The etch step (*O)3Si(OSi(CH3)3) + HF(g) + NH3(g) → (*O)2SiF(OSi(CH3)3) + *OH + NH3(g) (HF breaking the Si-O back bond, with NH3 as the proton's relay) on a-SiO2 with 2.1 OSiMe3/nm² and 2.1 OH/nm² (at the Si that starts bonded to O at 1.59, O at 1.61, O at 1.65 and O at 1.65 Å, whose 1.61 Å bond breaks, 1.45 nm² cell) was studied in HSE06-D3(BJ)//r2SCAN+rVV10 with a CCSD(T) cluster correction (remark: r2SCAN+rVV10 missed its lab check on barriers; a better way to the gas may need less; one patch of a glass that a learned potential made; one site of one small amorphous model), where its effective activation energy Ea,eff (largest rise from any state to any subsequent state, desorption included) equals 1.17 eV.